At the HSE level, NiS2 (Pnnm) shows a theoretical electronic band gap of 0.00 eV. As measured, NiS2 (vaesite, Pa-3) has a band gap of 0.27 eV (300 K, approximate value).
According to GGA-PBEsol, cubic Ti6CSb2 (Fm-3m) has a theoretical electronic band gap of 0.00 eV.
According to LDA, the (0001) face of rhombohedral Mo4Ti (R-3m) (13.6 Å thick layer) has a theoretical electronic band gap of 0.00 eV.
According to HISS, monoclinic Si6CSn2Ge3 (C2) has a theoretical electronic band gap of 0.70 eV.
At the GGA-PBEsol level, the (001) face of orthorhombic Ga6Co5Mn (Immm) (12.0 Å thick layer) shows a theoretical electronic band gap of 0.00 eV.
According to HSE, the (100) face of monoclinic Pd8MnV2 (C2/m) (13.2 Å thick layer) has a theoretical electronic band gap of 0.00 eV.
At the HSEsol level, the (100) surface of BaMg2Si2 (I4/mmm) (13.8 Å film) shows a theoretical electronic band gap of 0.00 eV.
According to r²SCAN, monoclinic AuAsTe (P2_1/c) has a theoretical electronic band gap of 0.00 eV.